Simulation summary

Formula	System	Method	Remark	Core-level Cu 2p3/2 binding energy (from the Fermi level, calibrated to one measured line) [eV]
adsorbate-free Al(111)	Cu atom (in C5H7CuO2; bonded to O, and to 3 Al of the surface) of the adsorbed product of the step Cu(acac)2 → Cu(acac)* + acac*, coverage 0.91 per nm²	RPBE ΔSCF on r2SCAN+rVV10 geometries	its lab check passed, but had no case like this; its calibration, in a metal, may not carry over; the product may have lower forms; less sure for a transition metal in a compound	932.99